Computed values

Compound	Space group	Case	Functional	Work function [eV]
CaNi2P4 (010) surface	Fddd	11.5 Å film	DFT (PBEsol)	4.0